Simulation summary

According to DFT (r2SCAN), tetragonal Mn4Fe4C (I4/mmm) has an energy of formation of 0.1 eV per atom.
According to DFT (r2SCAN), tetragonal Ir2Au3 (I4/mmm) has an energy of formation of 0.4 eV per atom.